DFT results

- RhCoAl<sub>2</sub> (space group P4/mmm), +1.5% strain along the [100] axis, no transverse cell relaxation: PBEsol computed E<sub>gap</sub> 0.0 eV
- Mg<sub>2</sub>CdZnSe<sub>4</sub> (space group Pm), uniaxial [100] strain of -1%: PBE computed E<sub>gap</sub> 1.5 eV
- InGa<sub>3</sub>Sb<sub>4</sub> (space group R3m): PBE computed E<sub>gap</sub> 0.0 eV; vs experiment: Ga0.75In0.25Sb (alloy, F-43m): band gap 0.5 eV (polycrystal, 300 K, electrical and optical)
- Na<sub>2</sub>Zn<sub>2</sub>SiSe (space group P4mm), (001) in-plane biaxial strain of +3%, no out-of-plane cell relaxation: PBE computed E<sub>gap</sub> 0.2 eV
- Fe<sub>5</sub>Co<sub>3</sub>Pt<sub>2</sub> (space group P4/mmm): PW91 computed E<sub>gap</sub> 0.0 eV
- WMoO<sub>6</sub> (space group Pmm2): HSE06@PBE computed E<sub>gap</sub> 1.8 eV
- FePI (space group Pmn21), -2% uniaxial strain along [010]: r2SCAN computed E<sub>gap</sub> 0.7 eV
- Cr<sub>4</sub>OSe<sub>3</sub>Cl<sub>4</sub> (space group Pmm2), constrained to the Cr<sub>4</sub>OS<sub>3</sub>Cl<sub>4</sub> lattice: rev-vdW-DF2 computed E<sub>gap</sub> 0.0 eV